DFT (r2SCAN) gives interstitial Ir in a-C:H (36 at.% H) (net charge +1, mean of per-cell minimum-energy sites) (remark: this method missed its lab check; the glass is a bond-switching model; charge or spin leaves the guest in some cells) a nearest-neighbor distance of Ir of 1.80 Å.

DFT (r2SCAN) predicts that an isolated Ir atom dissolved in a-SiO2 (OH:Si = 1:6) (net charge +2, mean of per-cell minimum-energy sites) (remark: this method missed its lab check; the glass is a bond-switching model) has a nearest-neighbor distance of Ir of 2.07 Å.

DFT (r2SCAN) gives an extra Ir atom in amorphous LaAlO3 (charge +1, mean over cells' lowest sites) (remark: this method missed its lab check; a learned potential made the glass) a nearest-neighbor distance of Ir of 2.02 Å.

DFT (r2SCAN) predicts that iridium interstitial in amorphous WO3 (net charge +2, mean of per-cell minimum-energy sites) (remark: this method missed its lab check; a learned potential made the glass; charge or spin leaves the guest in some cells) has a nearest-neighbor distance of Ir of 1.94 Å.